Computed values

| formula | symmetry | case | theory | remark | result | lab value |
|---|---|---|---|---|---|---|
| trigonal In3AlGa2P3As3 | P31c, trigonal | - | GGA-PBE | doubtful: the gap is so narrow that the bands may be crossed or inverted | theoretical band gap 0.0 eV | - |
| HfZrTiN3 | P3m1 | - | LAK | doubtful: it includes the strain energy of another functional's geometry | heat of formation -1.8 eV atom⁻¹ | - |
| cubic chromium aluminum nitride (Cr3AlN) | Pm-3m, cubic | - | MACE-MPA-0 (machine-learned potential) | - | G_VRH 71.16 GPa; VRH-averaged elastic modulus E 192.5 GPa; elastic modulus C11 368.5 GPa; elastic modulus C12 141.9 GPa; elastic modulus C44 51.65 GPa; ν_VRH 0.352 | - |
| orthorhombic Ge2SiC | Pmm2, orthorhombic | pressure: 12 GPa | GFN1-xTB (tight binding) | - | N(E) within ~0.2 eV of EF 0.281 states/eV per atom | - |
| rhombohedral ordered Sn0.25Si0.75 | R3m, rhombohedral | uniaxial strain ε = -3% along [0001] | GGA-PBEsol | - | lowest ω_opt(Γ) (< 0 if imaginary) 63.18 cm⁻¹ | - |
| wurtzite CdSe | P63mc | +1.5% uniaxial strain along [0001] | optB88-vdW | - | strain energy 1.177 meV per atom; uniaxial stress σ (positive in tension) 0.843 GPa | - |
| monoclinic Zn3Bi2S2Cl8 | C2/m, monoclinic | - | PBE+D3(BJ) | doubtful | electron effective mass 0.70 m_0 | - |
| Fe9CoPd2 | P4/mmm | - | GGA-PBEsol | - | heat of formation 0.1 eV atom⁻¹ | - |
| MgZnPI | - | sheet, +3% uniaxial strain in its plane, at right angles to a shortest lattice vector, other dimensions held | DFT-LDA | doubtful | conduction band minimum below the vacuum level 2.5 eV | - |
| cubic InP | F-43m, cubic | - | r²SCAN | - | theoretical band gap 1.0 eV | band gap = 1.35 eV (cubic (-43m)) |
| monoclinic HfSnSi2O8 | P2, monoclinic | -1% (010) biaxial strain | GGA-PBE | - | V/N 11 Å^3/atom | - |
| hexagonal calcium mercury arsenide (CaHgAs) | P63/mmc, hexagonal | - | PET-MAD-S 1.6 (machine-learned potential) | - | heat of formation -0.6 eV atom⁻¹ | - |
| Li2CS3 | P63/mcm | - | GGA-PBE | - | volumetric mass density 2.081 g/cc; mean distance to the closest neighbouring atom 2.031 Å; cell parameter a 5.825 Å; c 6.631 Å; average distance from the S site to its first coordination shell 1.725 Å | - |
| molybdenum zirconium sulfide (MoZrS4) | - | two-dimensional (2D) nanosheet | GGA-PBEsol | doubtful | N(E) within ~0.2 eV of EF 0.560 states/eV per atom | - |
| tetragonal GeZrO4 | P-4m2, tetragonal | - | GGA-PBE | doubtful | hole conductivity effective mass (directional harmonic mean) 1.628 m_0 | - |
| B2PN | P-4m2 | - | GGA-PBEsol | - | electron effective mass 0.26 m_0 | - |
| orthorhombic Li2HOI | Pnma, orthorhombic | - | LAK | - | theoretical minimum vertical band gap 4.913 eV | - |
| O3-NiO2 | - | - | PET-OMat-S+D3(BJ) (machine-learned potential) | - | elastic modulus C11 297.5 GPa; elastic modulus C12 42.12 GPa; elastic modulus C13 14.09 GPa; elastic modulus C33 24.32 GPa; elastic modulus C44 -2.98 GPa | - |
| orthorhombic intermetallic Ni2InBi | Pmn21, orthorhombic | - | PET-OMAD-S (machine-learned potential) | - | V/N 17 Å^3/atom | - |
| cuprite Cu2O | - | - | MS2 | - | theoretical minimum vertical band gap 0.689 eV | band gap = 2.1 eV (cuprite) |
| tetragonal In3SbP2 | I-4m2, tetragonal | - | WC | - | lowest ω_opt(Γ) (< 0 if imaginary) 40.77 cm⁻¹ | - |
| orthorhombic ZnSiN2 | - | pressure: 5 GPa | DFT-LDA | doubtful | hole conductivity effective mass (directional harmonic mean) 1.117 m_0 | - |
| C | - | two-dimensional (2D) nanosheet, both in-plane lattice constants changed by -1% | LDA (VWN) | - | theoretical band gap 0.0 eV | - |
| rhombohedral lithium niobium selenide (LiNbSe3) | R-3c, rhombohedral | pressure: 16 GPa | GGA-PBE | doubtful | N(E) within ~0.2 eV of EF 0.155 states/eV per atom | - |